Calculated properties

Calculations on a (110) slab of ClO2SbSr [P2_1/m] (film 10.5 angstroms in thickness) with BEEF-vdW yield an ionization potential of 6.30 eV.